{"formula": "KH₂PO₃S", "sg": "Cm", "xc": "DFT (LDA)", "direction-averaged hole mass mh (harmonic mean) [m0]": 7.336}
{"formula": "Sc₂GaAlO₆", "sg": "R3", "xc": "DFT-PBEsol", "direction-averaged hole mass mh (harmonic mean) [m0]": 1.566, "Hill shear modulus [GPa]": 90.98, "isotropic Young's modulus in the Voigt–Reuss–Hill (VRH) scheme [GPa]": 237.8, "c11 [GPa]": 354.1, "c12 [GPa]": 174.1}